Computed values

We ran harmonic transition-state theory on RPBE//rev-vdW-DF2 on the reaction of adsorbed BH3 with adsorbed I to give adsorbed BH2 and adsorbed HI on Mo(110) pre-covered with 6.2 I atoms per nm² (supercell area of 1.12 nm²) (remark: the barrier may be too high, as the path starts above the reactants' lowest state) and found that its log₁₀(k_1/s⁻¹), forward step, per site with θ = 1 for each adsorbed reactant, T = 200 °C is -3.3, its log₁₀(k_1/s⁻¹), forward step, per site with θ = 1 for each adsorbed reactant, T = 300 °C is -0.2, its log₁₀(k_1/s⁻¹), forward step, per site with θ = 1 for each adsorbed reactant, T = 400 °C is 2.0 and its log10 of the site-normalized backward rate constant in s⁻¹ at unit coverages, 300 °C is 13.1.